First-principles data

When lithium orthoniobate (Li₃NbO₄) in P4₁22 is calculated with r2SCAN, the net moment is 0.0 μB per atom.